Computed values

GaN, H-vacancy pair (H_i–V_Ga), charge 0, spin 1, about Cs symmetry, nucleus: Ga with 4 N at 1.93 to 1.95 Å, 1.93 Å from the atom with the most spin, mean of 2 alike, the lower in isotropic coupling's size of 2 such
functional: DFT-HSE06
remark: the isotropic part lacks core polarization
⁶⁹Ga isotropic hyperfine coupling: -50.4 MHz
Ga-69 dipolar hyperfine constant A_dip (A∥ = A_iso + 2A_dip): 0.40 MHz

InGaZnO4 in P2/m, vacancy-N pair (V_In–N_O), Ga and Zn ordered in rows, charge 0, spin 1, on the In site with 6 O at a mean 2.19 Å and the O site with 1 Ga and 3 In at a mean 2.15 Å, about C1 symmetry, nucleus: Ga with 5 O at 1.86 to 2.09 Å, 4.49 Å from the atom with the most spin
functional: DFT-HSE06
remark: the isotropic part lacks core polarization
⁶⁹Ga isotropic hyperfine coupling: -2.13 MHz
Ga-69 dipolar hyperfine constant A_dip (A∥ = A_iso + 2A_dip): 0.18 MHz

β-Ga2O3 in C2/m, vacancy of Ga next to a vacancy of O, charge 0, spin 1/2, on the Ga site with 4 O at a mean 1.84 Å and the O site with 3 Ga at a mean 1.91 Å, about Cs symmetry, nucleus: Ga with 6 O at 1.91 to 2.14 Å, 1.98 Å from the atom with the most spin, mean of 2 alike
functional: DFT-HSE06
remark: the isotropic part lacks core polarization
⁶⁹Ga isotropic hyperfine coupling: -85.3 MHz
Ga-69 dipolar hyperfine constant A_dip (A∥ = A_iso + 2A_dip): -0.80 MHz

zinc-blende GaAs in F-43m, N on As's site next to a vacancy of Ga, charge -1, spin 1, about Cs symmetry, nucleus: Ga with 4 As at 2.44 to 2.47 Å, 2.44 Å from the atom with the most spin, mean of 2 alike
functional: r2SCAN on HSE06 geometries
remark: the isotropic part lacks core polarization; in a test radical the isotropic part was over 25% off the all-electron value
⁶⁹Ga isotropic hyperfine coupling: -18.7 MHz
Ga-69 dipolar hyperfine constant A_dip (A∥ = A_iso + 2A_dip): 1.77 MHz

GaP, Ga vacancy (V_Ga), charge 0, spin 3/2, about Td symmetry, nucleus: Ga with 4 P at 2.36 to 2.37 Å, 5.98 Å from the atom with the most spin, mean of 12 alike
functional: DFT-HSE06
remark: the isotropic part lacks core polarization
⁶⁹Ga isotropic hyperfine coupling: 1.89 MHz
Ga-69 dipolar hyperfine constant A_dip (A∥ = A_iso + 2A_dip): 0.69 MHz